First-principles data

* interstitial O near the interface of HfO2 on GaN(0001), 0.5 Å into the GaN from interface 1, the Ga face, (0001), of GaN against HfO2, bonded to 4 Ga at charge +1, bonded to 1 Ga + 1 Hf + 1 N at charge 0: TASK (remark: one site in one model; includes a wider rearrangement of the stack; the defect moves or rebonds away from this site; its depth differs with its charge; the same calculation in HSE06 missed its lab check) (+1/0) charge transition level above the VBM of GaN 0.97 eV
* H interstitial defect near the Al2SiO5–GaN(0001) interface, 2.8 Å into the amorphous Al2SiO5 from interface 2, the N face, (000-1), of GaN against Al2SiO5, bonded to 1 O at charge +1, bonded to 1 Al at charge -1: HISS (remark: one site in one model; a metastable level in HSE06; not converged with the cell's size; the same calculation in HSE06 missed its lab check) (0/-1) charge transition level above the VBM of GaN 1.75 eV
* C on Ga's site with added H near the interface of Al2O3 on GaN(0001), 3.3 Å into the GaN from interface 1, the Ga face, (0001), of GaN against Al2O3: HISS (remark: one site in one model; a metastable level in HSE06; the passivant doesn't stay bonded at the defect; includes a wider rearrangement of the stack; involves a charge at which the stack's own anions bond to each other; the same calculation in HSE06 missed its lab check) (+4/+3) charge transition level above the VBM of GaN 2.00 eV
* •N≡Ga3 dangling bond with an added F, near the interface of SiO2 on polar-face GaN, 1.1 Å into the GaN from interface 2, the N face, (000-1), of GaN against SiO2: TASK (remark: one site in one model; a metastable level in HSE06; a lower structure may be missing; the passivant doesn't stay bonded at the defect; the defect moves or rebonds away from this site; the same calculation in HSE06 missed its lab check) (0/-1) charge transition level above the VBM of GaN 1.77 eV, (-1/-2) charge transition level above the VBM of GaN 1.77 eV